Simulation summary

Formula	Symmetry	Case	Functional	Density of states within about 0.4 eV of the Fermi energy [states/eV per atom]
TaMo3Se8	P-6m2	Bi substituting for Se (site 3 of 4), 12.5% Bi	DFT-LDA	0.354